Computed values

crystal, space group, theory, result
Y₃Ni₇Zn₂, R3̄m, r²SCAN, V/N 14.7 A^3/atom
Sr₂AcPaSb₄, P2/m, r²SCAN shifted to the HSE06 gap with spin–orbit coupling, calculated absorption edge offset above Eg 0.18 eV; lowest photon energy with direct absorption coefficient α_dir ≥ 10 μm⁻¹ 1.07 eV; direct absorption coefficient at 589 nm 35 per μm; theoretical maximum power conversion efficiency of a 0.5 μm thick solar cell from direct absorption 6.1 %